First-principles data

Formula & Space group & Case & Method & Remark & Result \\
\hline
GeSi$_{2}$O$_{6}$ & C2, monoclinic & under uniaxial strain of -0.75% in the [001] direction & PET-OMAD-S (machine-learned potential) & - & volume 13 Å³/atom \\
Sn2S3Te & - & sheet & HSE06 & doubtful: the cells may differ in a second way, such as a distortion that only some of them made, so their differences needn't come from the stated change & calculated E$_{g}$^dir 0.501 eV \\
B$_{4}$N$_{3}$Sb & Amm2, orthorhombic & - & LDA+SOC & doubtful: it includes the strain energy of another functional's geometry & formation enthalpy -0.1 eV per atom \\
TaGe & P6$_{3}$/mmc, hexagonal & - & PBE & doubtful & average v$_{F}$ 3.664 10⁵ m/s \\
cobaltous chloride (CoCl$_{2}$) & - & ultrathin sheet, +1.5% uniaxial strain along the shortest lattice vector, other dimensions fixed & PBE & - & net magnetization 1.0 Bohr magnetons per atom \\
WMoO4 & P-6m2 & -3% biaxial strain in the (0001) plane & PBE+D3(BJ) & - & frequency of the lowest Γ-point optical mode (negative values denote imaginary frequencies) 22.44 1/cm \\
EuGa$_{2}$Te$_{4}$ & Cccm, orthorhombic & - & PBE+U & - & largest atomic spin magnetic moment 6.750 Bohr magnetons \\
W$_{2}$Hf$_{3}$C$_{5}$ & I$\bar{4}$m2, tetragonal & - & PBEsol & - & volume 14 Å³/atom \\
Al$_{3}$PAs$_{2}$ & P3m1, trigonal & +1% biaxial strain parallel to (0001) & PBE+D3(BJ) & - & ΔE vs. the undeformed cell 2.331 meV/atom; mean biaxial stress (tension positive) 1.670 GPa \\
ScSiGeNbO$_{8}$ & I$\bar{4}$m2, tetragonal & - & LDA & - & hole eff. mass (directional harmonic avg.) 3.122 m_e; VRH shear modulus G 98.70 GPa; VRH-averaged elastic modulus E 259.1 GPa; elastic tensor component C$_{11}$ 398.2 GPa; elastic tensor component C$_{12}$ 96.92 GPa \\
ordered Cd$_{0.5}$Mg$_{0.5}$Te & P3m1, trigonal & - & PBE & - & hole eff. mass (directional harmonic avg.) 0.317 m_e \\
Cu2Ga2Se3Te & R3m & - & r2SCAN+D3(BJ) & - & calculated band gap 0.0 eV \\
SrCaTi$_{2}$O$_{6}$ & Cmcm, orthorhombic & - & PBEsol & - & calculated band gap 2.0 eV \\
Cu2AlGaS4 & P-3m1 & - & PBE+U & - & calculated band gap 1.2 eV \\
GaAlN2 & P3m1 & -2.25% uniaxial strain along [11-20], other dimensions held & LDA & without LO-TO splitting & maximum zone-center phonon frequency (no LO-TO splitting) 734 1/cm \\
PbGeS$_{2}$Se$_{2}$ & - & ultrathin sheet & HSE06 & - & calculated band gap 0.0 eV \\
LaBaAlTiO$_{6}$ & F$\bar{4}$3m, cubic & - & SCAN & - & calculated band gap 3.2 eV \\
MnPO$_{3}$ & - & ultrathin sheet & PBEsol & not the ground state & valence band maximum below the vacuum level 6.5 eV \\
ordered In$_{0.4}$Al$_{0.6}$As & C2, monoclinic & - & PBEsol & - & effective mass of electrons 0.07 m_e \\
ZrGeSiO$_{6}$ & P2, monoclinic & - & HSE06@PBE & - & calculated E$_{g}$^dir 6.490 eV \\
ZrPtS$_{2}$Se$_{2}$ & P3m1, trigonal & - & PBE+D3(BJ) & doubtful: the gap is so narrow that the bands may be crossed or inverted & calculated band gap 0.0 eV \\
Ta$_{3}$WS$_{8}$ & Imm2, orthorhombic & +1.2% biaxial strain parallel to (010) & LDA & - & ΔE vs. the undeformed cell 4.615 meV/atom; mean biaxial stress (tension positive) 3.357 GPa \\
W$_{3}$TiSSe$_{7}$ & P3m1, trigonal & - & PBE+D3(BJ) & - & volume 20 Å³/atom \\
zirconium diphosphide (ZrP$_{2}$) & Pnma, orthorhombic & under uniaxial strain of -1.5% in the [010] direction & PBEsol & doubtful: the average over energy may be far from the value at the Fermi level itself, and can even change the other way & D(E) averaged from about 0.4 eV below to about 0.4 eV above E$_{F}$ 0.184 states/eV per atom \\
Mn2FePt & P4/mmm & on the lattice of Mn2FeNi & PBE & doubtful & net magnetization 1.8 Bohr magnetons per atom \\
Sn$_{3}$S$_{4}$Se$_{2}$ & Cm, monoclinic & -2.25% biaxial strain parallel to (001) & HSE06@PBE & - & calculated E$_{g}$^dir 1.614 eV \\
InGa$_{2}$P$_{3}$ & P3m1, trigonal & under uniaxial strain of -2% in the [0001] direction & GW (G0W0 from PBE) & - & calculated band gap 1.8 eV \\
MgZn$_{2}$O$_{3}$ & P6$_{3}$mc, hexagonal & - & PBEsol & doubtful: it includes the strain energy of another functional's geometry & formation enthalpy -1.9 eV per atom \\
BaSnO2 & P4mm & - & HSE06@PBE & - & calculated E$_{g}$^dir 1.828 eV \\
ordered Ta$_{0.4}$Nb$_{0.6}$C & R$\bar{3}$m, rhombohedral & - & PBE & - & a-axis length 3.167 Å; c-axis lattice parameter 38.81 Å; mass per unit volume 10.35 g/cm^3; average distance from each atom to its closest neighbor 2.233 Å; shortest bond length from Nb to its first coordination sphere 2.235 Å; largest Nb–ligand distance in the first coordination shell 2.254 Å \\
YZrCl2 & - & sheet, +1.2% biaxial strain in its plane & PBE & doubtful & WF 4.9 eV \\
Y$_{2}$InGaO$_{6}$ & P$\bar{6}$m2, hexagonal & using the Sc$_{2}$InGaO$_{6}$ cell parameters & BLYP & - & hole eff. mass (directional harmonic avg.) 1.290 m_e \\